[PBEsol on r2SCAN+rVV10 geometries] polar Pca2_1 HfO₂(001) slab between the (110) faces of two molybdenum electrodes shorted together, 8 cation planes thick, bcc Mo strained to fit the film, abrupt single-domain model, polarization counted from cubic fluorite, with 1 O added for each outermost cation at its top interface (remark: not checked against measurements; an energy is sensitive to the k-mesh): energy difference between the polarities (polarized up minus down) = -0.30 J/m²
[r2SCAN+rVV10] polar Pca2_1 ZrO₂(001) slab between the (110) faces of two molybdenum electrodes shorted together, 8 cation planes thick, bcc Mo strained to fit the film, abrupt single-domain model, polarization counted from cubic fluorite, with 1 O removed for each outermost cation at its top interface (remark: not checked against measurements; an energy is sensitive to the k-mesh): energy difference between the polarities (polarized up minus down) = 0.27 J/m²
[LDA on r2SCAN+rVV10 geometries] T-phase (P4mm) PbZr₀.₅Ti₀.₅O₃ (001) layer between two grounded Al (001) contacts, 16 cation planes thick, ending in (Zr,Ti)O2 below and PbO above, ordered alloy, fcc Al strained to fit the film, abrupt single-domain model (remark: not checked against measurements; an electrode reconstructed): energy difference between the polarities (polarized up minus down) = -0.96 J/m²